DFT results

Within r2SCAN-L, a neutral Ti vacancy (4-fold site) in rhombohedral Ti8CN4 (space group R-3m) (26 atoms per supercell, pure elements as reference) (remark: doubtful: it includes the strain energy of another functional's geometry) is found to have an energy of formation of 3.91 eV.

A neutral Y-on-Sr antisite defect in tetragonal SrYGa (space group P4/nmm) (24 atoms per supercell, pure elements as reference) was studied in MACE-MPA-0 (machine-learned potential), where its energy of formation equals 0.30 eV.

A neutral K-on-Rb antisite defect (next to 4 Bi, 1 Cs, 3 K and 3 Rb) in trigonal CsRb3K2Bi2 (space group P3m1) (32 atoms per supercell, pure elements as reference) was studied in PET-OMat-S (machine-learned potential), where its energy of formation equals -0.02 eV.

A neutral Se-on-Te antisite defect in monoclinic Sn3TeSe3 (space group P21/m) (28 atoms per supercell, pure elements as reference) was studied in GGA-PBEsol, where its energy of formation equals -0.29 eV.

A neutral Zr vacancy in tetragonal Zr4IrGa (space group P4/mcc) (24 atoms per supercell, pure elements as reference) was studied in HSE (remark: doubtful: it includes the strain energy of another functional's geometry), where its energy of formation equals 2.93 eV.

Within r²SCAN, a neutral native vanadium interstitial in rhombohedral VRuCoSi3 (space group R3m) (24 atoms per supercell, pure elements as reference) (remark: doubtful: a reported test of magnetic order or of stability may not show what is said of it) is found to have an energy of formation of -1.69 eV.

A neutral Zn vacancy (site 2 of 5) in MgZn5S3Te3 (space group P3m1) (36-atom cell, from the pure elements) was studied in r2SCAN+D4, where its energy of formation equals 2.23 eV.

Within GGA-PBEsol, a neutral Zr vacancy in rhombohedral Zr2Nb2C3 (space group R-3m) (28 atoms per supercell, pure elements as reference) is found to have an energy of formation of 3.98 eV.

A neutral Hf vacancy in Hf2ZrNi4Si4 (space group C2/m) (33-atom cell, from the pure elements) was studied in SevenNet-0 (machine-learned potential), where its energy of formation equals 2.95 eV.

A neutral Al-on-Zn antisite in Y3Zn2Al7 (space group R-3m) (48-atom cell, from the pure elements) was studied in r2SCAN+SOC, where its energy of formation equals 0.47 eV.

A neutral Ag-on-Ti antisite defect in orthorhombic K2Ag2TiS4 (space group C222) (36 atoms per supercell, pure elements as reference) was studied in HSE (remark: doubtful: it includes the strain energy of another functional's geometry), where its energy of formation equals 7.63 eV.

A neutral O vacancy (site 6 of 6) in La2YScO6 (space group Pm) (30-atom cell, from the pure elements) was studied in LDA (remark: doubtful: it includes the strain energy of another functional's geometry), where its energy of formation equals 6.67 eV.

Within MACE-MPA-0 (machine-learned potential), a neutral Co-on-Ti antisite defect in orthorhombic TiTaIr2Co4 (space group Pmm2) (32 atoms per supercell, pure elements as reference) is found to have an energy of formation of 2.49 eV.

A neutral Au-on-Rh antisite defect (site 1 of 2) in tetragonal Y4Rh3Au (space group P4/mmm) (32 atoms per supercell, pure elements as reference) was studied in PET-OMAD-S (machine-learned potential), where its energy of formation equals 0.05 eV.

Within HSE, a neutral As-on-In antisite defect (site 5 of 6) in monoclinic In6GaP4As3 (space group Cm) (42 atoms per supercell, pure elements as reference) (remark: doubtful: it includes the strain energy of another functional's geometry) is found to have an energy of formation of 2.16 eV.

Within MACE-MPA-0 (machine-learned potential), a neutral Se vacancy (next to 3 Cd and 1 Mg) in triclinic MgCd4S3Se2 (space group P1) (30 atoms per supercell, pure elements as reference) is found to have an energy of formation of 2.81 eV.

Within GGA-PBEsol, a neutral O vacancy in monoclinic Ba4Bi2O (space group P21/m) (28 atoms per supercell, pure elements as reference) is found to have an energy of formation of 5.69 eV.

Within GGA-PBEsol, a neutral Hg-on-Zn antisite defect (next to 2 Se and 2 Te) in monoclinic Hg3Zn2Se2Te3 (space group Cm) (30 atoms per supercell, pure elements as reference) is found to have an energy of formation of 0.61 eV.

Within LDA, a neutral Sn-on-Si antisite defect (site 4 of 5) in monoclinic Sn7Si5 (space group Pm) (24-atom supercell, Si-rich conditions) (remark: doubtful: it includes the strain energy of another functional's geometry) is found to have an energy of formation of -0.47 eV.

A neutral Ca-on-Sn antisite in Ba4CaSn3O12 (space group Im-3m) (40-atom cell, from the pure elements) was studied in optB88-vdW (remark: doubtful: it includes the strain energy of another functional's geometry), where its energy of formation equals 1.28 eV.

A neutral Y-on-Al antisite defect in monoclinic YSc2AlN4 (space group C2/m) (32 atoms per supercell, pure elements as reference) was studied in rev-vdW-DF2 (remark: doubtful: it includes the strain energy of another functional's geometry), where its energy of formation equals -1.36 eV.

A neutral Zr vacancy (site 1 of 2) in trigonal ordered Hf0.5Zr0.5C (space group P-3m1) (36 atoms per supercell, pure elements as reference) was studied in r2SCAN+SOC (remark: doubtful: it includes the strain energy of another functional's geometry), where its energy of formation equals 9.78 eV.

Neutral He in an interstitial position in tetragonal Nb2Ni2GeSi (space group P4mm) (24 atoms per supercell, pure elements as reference) was studied in SCAN+rVV10 (remark: doubtful: it includes the strain energy of another functional's geometry), where its energy of formation equals 3.97 eV.

Within SevenNet-0 (machine-learned potential), a neutral Sn vacancy (site 3 of 3) in monoclinic ordered SnS0.2Te0.8 (space group C2/m) (30 atoms per supercell, pure elements as reference) is found to have an energy of formation of 0.30 eV.

A neutral Br vacancy (site 2 of 2) in tetragonal Cs2AsBr5 (space group I4mm) (32 atoms per supercell, pure elements as reference) was studied in GGA-PBEsol, where its energy of formation equals 1.77 eV.

Within r2SCAN+D4, a neutral Bi vacancy in Li2MgCdBi2 (space group P-4m2) (24-atom cell, from the pure elements) is found to have an energy of formation of 2.61 eV.

A neutral C vacancy (next to 6 Ti) in Ti7MoC4 (space group R3m) (24-atom cell, from the pure elements) was studied in r²SCAN, where its energy of formation equals 3.04 eV.

A neutral In-on-Sb antisite in Sr2InSbO6 (space group P21/c) (40-atom cell, from the pure elements) was studied in optB88-vdW (remark: doubtful: it includes the strain energy of another functional's geometry), where its energy of formation equals 4.21 eV.

A neutral native Te interstitial in monoclinic WMo3S6Te2 (space group Pm) (24 atoms per supercell, pure elements as reference) was studied in LDA (remark: doubtful: it includes the strain energy of another functional's geometry), where its energy of formation equals 2.25 eV.

A neutral Te vacancy (4-fold site) in orthorhombic RbTbCdTe3 (space group Cmcm) (36 atoms per supercell, pure elements as reference) was studied in r²SCAN (remark: not the ground state; doubtful: it includes the strain energy of another functional's geometry), where its energy of formation equals 2.47 eV.

Within HSE, a neutral Zn-on-Sc antisite defect (next to 3 Sc, 1 Y and 12 Zn) in trigonal YSc3Zn8 (space group P3m1) (36 atoms per supercell, pure elements as reference) (remark: doubtful: it includes the strain energy of another functional's geometry) is found to have an energy of formation of 0.54 eV.

Within vdW-DF2, a neutral N vacancy (site 3 of 5) in monoclinic Ga8N7P (space group Cm) (32 atoms per supercell, pure elements as reference) (remark: doubtful: it includes the strain energy of another functional's geometry) is found to have an energy of formation of 2.48 eV.